Calculated properties

acid hydrolysis of the Si–Si bond in the silicon cluster model SiH2(OH)-SiH3 by H3O⁺ in aqueous solution, 3 further explicit waters, etchant at 1 mol/L, direct path with no adduct by ωB97M-V/C-PCM//B3LYP-D4 (remark: this method missed its lab check; the change with temperature is unreliable; probably too high, as the hydronium must stay beside the bond) → per-bond log10 TST rate (rate in s⁻¹) for 1 M etchant at T = 80 °C -14.0, per-bond log10 TST rate (rate in s⁻¹) for 1 M etchant at T = 160 °C -10.8
aqueous cleavage of the Si-O bond of Si(CH=CH2)(CH3)2-OSiH3 (a cluster model of a silylated oxide or low-k film) by HF with H3O⁺, 3 further explicit waters, etchant at 1 mol/L, its parts already together, direct path with no adduct by PBE0-D3(BJ)/SMD//B3LYP-D4 (remark: this method missed its lab check; the change with temperature is unreliable) → per-bond log10 TST rate (rate in s⁻¹) for 1 M preassociated etchant at T = 80 °C -1.2
wet-chemical oxidation of the Si-H bond in SiH2(OH)-H with aqueous PAA (peracetic acid), 3 further explicit waters, etchant at 1 mol/L, multistep oxidation by PBE0-D3(BJ)/SMD//B3LYP-D4 (remark: this method missed its lab check; the change with temperature is unreliable) → per-bond log10 TST rate (rate in s⁻¹) for 1 M etchant at T = 80 °C -0.3
the aqueous cleavage of the Si-O bond of SiF3-OHf(OH)3 (a cluster model of a silicate of Hf) by H3PO4, 3 further explicit waters, etchant at 1 mol/L, associative path by r2SCAN-D4/SMD//B3LYP-D4 (remark: this method missed its lab check; the change with temperature is unreliable; the metal has fewer neighbors than in many solids, so may react far more easily than its film; the metal may hold too few waters; forms with a further bridge, which can be much lower, were left out) → per-bond log10 TST rate (rate in s⁻¹) for 1 M etchant at T = 80 °C 4.4, per-bond log10 TST rate (rate in s⁻¹) for 1 M etchant at T = 160 °C 6.1
the aqueous cleavage of the Si-O bond of SiF3-OZr(OH)3 (a cluster model of a silicate of Zr) by H3PO4, 3 further explicit waters, etchant at 1 mol/L, associative path by ωB97M-V/C-PCM//B3LYP-D4 (remark: this method missed its lab check; the change with temperature is unreliable; rough, as its top isn't a saddle; the metal has fewer neighbors than in many solids, so may react far more easily than its film; the metal may hold too few waters; forms with a further bridge, which can be much lower, were left out) → per-bond log10 TST rate (rate in s⁻¹) for 1 M etchant at T = 80 °C 3.8, per-bond log10 TST rate (rate in s⁻¹) for 1 M etchant at T = 160 °C 5.6
Si-Si cleavage reaction between F⁻(aq) and the Si(OH)3-SiH2SiH3 cluster model of silicon, 3 further explicit waters, etchant at 1 mol/L, associative path by r2SCAN-D4/SMD//B3LYP-D4 (remark: this method missed its lab check; the change with temperature is unreliable) → per-bond log10 TST rate (rate in s⁻¹) for 1 M etchant at T = 80 °C 5.7
hydrolysis of the V–O bond in the V2O5 cluster model VO(OH)2-OVO(OH)2 by H2O in aqueous solution, 3 further explicit waters, in pure water, hydrolysis by LC-ωPBE-D3(BJ)/SMD//B3LYP-D4 (remark: this method missed its lab check; the change with temperature is unreliable; the metal has fewer neighbors than in many solids, so may react far more easily than its film; the metal may hold too few waters; ωB97M-V's barriers on metals are below measured ones; forms with a further bridge, which can be much lower, were left out) → base-10 logarithm of the per-bond Eyring rate (s⁻¹) in neat water at 80 °C 4.4, base-10 logarithm of the per-bond Eyring rate (s⁻¹) in neat water at 160 °C 4.1
H3PO4-mediated Si–N bond cleavage in the Si(OH)3-NHSiH3 cluster model of SiN_x in water, no further explicit waters, etchant at 1 mol/L, associative path by PBE0-D3(BJ)/SMD//B3LYP-D4 (remark: this method missed its lab check; the change with temperature is unreliable; ωB97M-V's Si-N barriers are far below those from measured etch rates) → per-bond log10 TST rate (rate in s⁻¹) for 1 M etchant at T = 80 °C 7.5, per-bond log10 TST rate (rate in s⁻¹) for 1 M etchant at T = 160 °C 6.8
Si–Ge bond cleavage in SiH(GeH3)F-GeH3 (a cluster model of SiGe) by OH⁻ in aqueous solution, 3 further explicit waters, etchant at 1 mol/L, associative path by LC-ωPBE-D3(BJ)/SMD//B3LYP-D4 (remark: this method missed its lab check; the change with temperature is unreliable; ωB97M-V's barriers for Ge and SiGe are far above those from measured etch rates) → per-bond log10 TST rate (rate in s⁻¹) for 1 M etchant at T = 80 °C 6.1
the aqueous oxidation of the Si-H bond of SiH(SiH3)F-H (a cluster model of silicon) by H2O2, 3 further explicit waters, etchant at 1 mol/L, multistep oxidation by r2SCAN-D4/SMD//B3LYP-D4 (remark: this method missed its lab check; the change with temperature is unreliable) → per-bond log10 TST rate (rate in s⁻¹) for 1 M etchant at T = 80 °C 3.7
Sn–N bond cleavage in SnF3-NHSn(OH)3 (a cluster model of the oxidized tin nitride surface) by F⁻ in aqueous solution, 3 further explicit waters, etchant at 1 mol/L, a path on which the metal first binds the new group by r2SCAN-D4/SMD//B3LYP-D4 (remark: this method missed its lab check; the change with temperature is unreliable; a lower path may exist; the metal has fewer neighbors than in many solids, so may react far more easily than its film; the metal may hold too few waters; ωB97M-V's barriers on metals are below measured ones; forms with a further bridge, which can be much lower, were left out) → per-bond log10 TST rate (rate in s⁻¹) for 1 M etchant at T = 80 °C -3.6
aqueous H2SO5 oxidation of the Ge–H bond in the SiGe model cluster GeH(SiH3)2–H, 3 further explicit waters, etchant at 1 mol/L, its parts already together, one-step oxidation by r2SCAN-D4/SMD//B3LYP-D4 (remark: this method missed its lab check; the change with temperature is unreliable; B3LYP-D4 and ωB97M-V disagree, so the saddle may be misplaced; ωB97M-V's barriers for Ge and SiGe are far above those from measured etch rates) → per-bond log10 TST rate (rate in s⁻¹) for 1 M preassociated etchant at T = 80 °C 1.0, per-bond log10 TST rate (rate in s⁻¹) for 1 M preassociated etchant at T = 130 °C 1.4
bond-breaking attack by two HF on the Si–C bond of the low-k SiOCH model cluster Si(OH)2F–CH3 in water, 3 further explicit waters, etchant at 1 mol/L, its parts already together, associative path by LC-ωPBE-D3(BJ)/SMD//B3LYP-D4 (remark: this method missed its lab check; the change with temperature is unreliable; B3LYP-D4 and ωB97M-V disagree, so the saddle may be misplaced) → per-bond log10 TST rate (rate in s⁻¹) for 1 M preassociated etchant at T = 80 °C -10.0
the aqueous cleavage of the B-O bond of B(OH)2-OSi(OH)3 (a cluster model of borosilicate glass) by acid hydrolysis with H3O⁺, 2 further explicit waters, etchant at 1 mol/L, associative path by r2SCAN-D4/SMD//B3LYP-D4 (remark: this method missed its lab check; the change with temperature is unreliable; probably too high, as the hydronium must stay beside the bond) → per-bond log10 TST rate (rate in s⁻¹) for 1 M etchant at T = 80 °C 2.6, per-bond log10 TST rate (rate in s⁻¹) for 1 M etchant at T = 160 °C 2.8
the aqueous cleavage of the Si-O bond of Si(OH)F2-OH by H2F3⁻, 3 further explicit waters, etchant at 1 mol/L, associative path by DLPNO-CCSD(T)/CBS//B3LYP-D4 plus ωB97M-V/SMD solvation (remark: this method missed its lab check; the change with temperature is unreliable) → per-bond log10 TST rate (rate in s⁻¹) for 1 M etchant at T = 80 °C 6.2
the aqueous cleavage of the Si-N bond of Si(NH2)2-NH in the ring Si(NH2)2NH(SiH2NH)3 (a cluster model of silicon nitride) by OH⁻, 3 further explicit waters, etchant at 1 mol/L, associative path by LC-ωPBE-D3(BJ)/SMD//B3LYP-D4 (remark: this method missed its lab check; the change with temperature is unreliable; ωB97M-V's Si-N barriers are far below those from measured etch rates) → per-bond log10 TST rate (rate in s⁻¹) for 1 M etchant at T = 80 °C 0.5
the aqueous cleavage of the Si-N bond of SiF3-NHCH3 (a cluster model of SiCN) by acid hydrolysis with H3O⁺, 3 further explicit waters, etchant at 1 mol/L, associative path by r2SCAN-D4/SMD//B3LYP-D4 (remark: this method missed its lab check; the change with temperature is unreliable; probably too high, as the hydronium must stay beside the bond; ωB97M-V's Si-N barriers are far below those from measured etch rates) → per-bond log10 TST rate (rate in s⁻¹) for 1 M etchant at T = 80 °C 3.9, per-bond log10 TST rate (rate in s⁻¹) for 1 M etchant at T = 160 °C 4.9
Si(OH)3-OB(OH)2 + H3PO4 + H3O⁺ reaction in water (Si-O cleavage, borosilicate glass cluster model), 3 further explicit waters, etchant at 1 mol/L, its parts already together, associative path by r2SCAN-D4/SMD//B3LYP-D4 (remark: this method missed its lab check; the change with temperature is unreliable) → per-bond log10 TST rate (rate in s⁻¹) for 1 M preassociated etchant at T = 80 °C 2.3, per-bond log10 TST rate (rate in s⁻¹) for 1 M preassociated etchant at T = 160 °C 2.2
splitting of the silicon model compound SiH2F-SiH3 at the Si-Si bond by the OH⁻ anion in water, 3 further explicit waters, etchant at 1 mol/L, associative path by ωB97M-V/C-PCM//B3LYP-D4 (remark: this method missed its lab check; the change with temperature is unreliable; rough, as its top isn't a saddle) → per-bond log10 TST rate (rate in s⁻¹) for 1 M etchant at T = 80 °C 6.2
aqueous cleavage of the Ge-Si bond of Ge(OH)-Si at a corner of a ten-atom cage cut from silicon and capped with H, as on a (111) face, with Si elsewhere (a cluster model of SiGe) by water, 3 further explicit waters, in pure water, direct path with no adduct by LC-ωPBE-D3(BJ)/SMD//B3LYP-D4 (remark: this method missed its lab check; the change with temperature is unreliable; ωB97M-V's barriers for Ge and SiGe are far above those from measured etch rates) → base-10 logarithm of the per-bond Eyring rate (s⁻¹) in neat water at 80 °C -12.9, base-10 logarithm of the per-bond Eyring rate (s⁻¹) in neat water at 160 °C -9.7
the aqueous cleavage of the Ge-Ge bond of GeH2(GeH3)-GeH3 (a cluster model of germanium) by OH⁻, no further explicit waters, etchant at 1 mol/L, associative path by DLPNO-CCSD(T)/CBS//B3LYP-D4 plus ωB97M-V/SMD solvation (remark: this method missed its lab check; the change with temperature is unreliable; with so few waters the barrier may be far off; ωB97M-V's barriers for Ge and SiGe are far above those from measured etch rates) → per-bond log10 TST rate (rate in s⁻¹) for 1 M etchant at T = 80 °C 0.1
Si–O bond cleavage in Si(OH)2F-OSiH3 (a cluster model of SiO2) by OH⁻ in aqueous solution, 4 further explicit waters, etchant at 1 mol/L, associative path by ωB97M-V/C-PCM//B3LYP-D4 (remark: this method missed its lab check; the change with temperature is unreliable) → per-bond log10 TST rate (rate in s⁻¹) for 1 M etchant at T = 80 °C 5.1
hydrolytic Si–H scission in SiH3-H by H3O⁺ under acidic aqueous conditions, 3 further explicit waters, etchant at 1 mol/L, direct path with no adduct by ωB97M-V/C-PCM//B3LYP-D4 (remark: this method missed its lab check; the change with temperature is unreliable; probably too high, as the hydronium must stay beside the bond) → per-bond log10 TST rate (rate in s⁻¹) for 1 M etchant at T = 80 °C -7.5, per-bond log10 TST rate (rate in s⁻¹) for 1 M etchant at T = 160 °C -5.2
Ge-H bond cleavage in GeH2(SiH3)-H (a cluster model of SiGe) by F⁻ in aqueous solution, 3 further explicit waters, etchant at 1 mol/L, direct path with no adduct by PBE0-D3(BJ)/SMD//B3LYP-D4 (remark: this method missed its lab check; ωB97M-V's barriers for Ge and SiGe are far above those from measured etch rates) → per-bond log10 TST rate (rate in s⁻¹) for 1 M etchant at T = 25 °C -15.5